{"compound": "B4Sb3As", "space_group": "P-43m", "method": "HSE03", "remark": "doubtful: it includes the strain energy of another functional's geometry", "energy of mixing from BAs and BSb in the F-43m structure [meV/atom]": 44.75}